Calculated properties

r2SCAN+rVV10 gives monoclinic AgGaGe2Se6 (Cc, #9) a modulus of rigidity of 14.2 GPa, an elastic modulus (E) of 36.6 GPa, a lateral contraction ratio ν of 0.29, a mass per unit volume of 5.02 g/cc, a modulus of hydrostatic compression of 28.2 GPa and a Ranganathan–Ostoja-Starzewski anisotropy index of 1.1. In the lab, AgGaGe2Se6 (orthorhombic, Fdd2) shows a density of 4.959 g/cm³ (calculated from X-ray cell). r2SCAN shifted to the HSE06 gap gives pectolite (NaCa2Si3O8(OH)) a refractive index n (λ → ∞) of 1.60, an electronic dielectric constant of 2.57, a refractive index at 589 nm of 1.61, a Δn(λ → ∞) of 0.024, a birefringence at 589 nm of 0.025 and an Abbe number of 73. Experimentally, it has a size of the birefringence of 0.038 (pectolite, at 589 nm).